| formula | system | theory | remark | transition level above valence band of 4H-SiC (+1/0) [eV] | transition level above valence band of 4H-SiC (0/-1) [eV] |
|---|---|---|---|---|---|
| C_Si–H complex near the interface between SiO2 and the polar faces of 4H-SiC | 1.4 Å from the SiO2/4H-SiC(000-1) C-face interface (interface 2), on the 4H-SiC side | TASK | one site in one model; the same calculation in HSE06 missed its lab check | 1.39 | 2.41 |